{"formula": "C13H8N2OTe", "sg": "No. 5", "xc": "r2SCAN+rVV10", "mean atomic volume [Å³ per atom]": 11}